Crystal; Symmetry; System; Method; Result
PtSi2C2Sn; Imm2; uniaxial strain ∥ [100]: +2%, transverse dimensions constant; PET-OMat-S (machine-learned potential); "energy relative to the unstrained structure 5.191 meV/atom; stress along the uniaxial loading direction (positive for tension) 5.601 GPa"
LuAlO3 (LuAP); P63/mmc; -1% (10-10) biaxial strain; PET-OMAD-S (machine-learned potential); "energy relative to the unstrained structure 2.556 meV/atom; half-trace of the in-plane stress tensor (compression negative) -3.392 GPa"
ordered Sc0.8In0.2N; C2/m; uniaxial strain ∥ [100]: +2%, transverse dimensions constant; PET-OMat-S (machine-learned potential); "energy relative to the unstrained structure 5.392 meV/atom; stress along the uniaxial loading direction (positive for tension) 7.244 GPa"
MoS2 (molybdenum disulfide); -; 2D sheet, +1% uniaxial strain along the shortest lattice vector; PBE; "energy relative to the unstrained structure 1.087 meV/atom; uniaxial stress as force per unit width (positive for tension) 1.187 N/m"